{"formula": "NiCu3Al", "sg": "R3m, no. 160", "case": "(11-20) surface, 9.1 Å film", "xc": "SevenNet-l3i5 (machine-learned potential)", "surface energy [J/m²]": 1.6}
{"formula": "Fe2Mo", "sg": "P63/mmc", "case": "(10-10) surface, 12.0 Å film", "xc": "DFT (PBEsol)", "surface energy [J/m²]": 3.4}
{"formula": "TaMo3C2N2", "sg": "P-6m2", "case": "(11-20) surface, 7.2 Å film", "xc": "DFT (PBEsol)", "surface energy [J/m²]": 3.3}
{"formula": "Ti3Pd4In2", "sg": "P-3m1, no. 164", "case": "(0001) surface, 8.5 Å film", "xc": "PBEsol+SOC", "remark": "doubtful: it includes the strain energy of another functional's geometry", "surface energy [J/m²]": 1.9}
{"formula": "bismuth oxyselenide", "sg": "C2/c, no. 15", "case": "(100) surface, 8.3 Å film", "xc": "DFT (PBEsol)", "surface energy [J/m²]": 0.2}
{"formula": "Hf3Fe2Cu", "sg": "P4/mmm, no. 123", "case": "(110) surface, 6.6 Å film", "xc": "r2SCAN meta-GGA", "surface energy [J/m²]": 2.2}
{"formula": "calcium thiosilicate", "sg": "Fddd, no. 70", "case": "(001) surface, 11.2 Å film", "xc": "PBEsol+D3(BJ)-ATM", "surface energy [J/m²]": 0.6}
{"formula": "Ba2GeO2S2", "sg": "P21/m", "case": "(010) surface, 9.2 Å film", "xc": "N12", "remark": "doubtful: it includes the strain energy of another functional's geometry", "surface energy [J/m²]": 0.4}
{"formula": "HfTaNiSi2", "sg": "C2/m, no. 12", "case": "(010) surface, 3.8 Å film", "xc": "DFT-LDA", "remark": "doubtful: it includes the strain energy of another functional's geometry", "surface energy [J/m²]": 2.8}
{"formula": "VWMo2Si8", "sg": "Cmm2, no. 35", "case": "(010) surface, 11.7 Å film", "xc": "PET-OMat-S (machine-learned potential)", "surface energy [J/m²]": 2.2}
{"formula": "AuIn4Sb", "sg": "R-3m", "case": "(11-20) surface, 6.9 Å film", "xc": "DFT (PBEsol)", "surface energy [J/m²]": 0.5}
{"formula": "Sc2Se", "sg": "Pnma, no. 62", "case": "(100) surface, 3.6 Å film", "xc": "r2SCAN meta-GGA", "surface energy [J/m²]": 1.0}
{"formula": "LaAuSi", "sg": "P-6m2, no. 187", "case": "(11-20) surface, 10.8 Å film", "xc": "MS1", "remark": "doubtful: it includes the strain energy of another functional's geometry", "surface energy [J/m²]": 1.2}
{"formula": "CsAlH2", "sg": "Cmcm, no. 63", "case": "(100) surface, 11.9 Å film", "xc": "r2SCAN meta-GGA", "surface energy [J/m²]": 0.3}
{"formula": "YMn2Si2", "sg": "I4/mmm, no. 139", "case": "(100) surface, 3.8 Å film", "xc": "PBEsol+SOC", "surface energy [J/m²]": 2.3}
{"formula": "MgLaNi2P2", "sg": "P-3m1", "case": "(11-20) surface, 4.0 Å film", "xc": "DFT-LDA", "remark": "doubtful: it includes the strain energy of another functional's geometry", "surface energy [J/m²]": 1.2}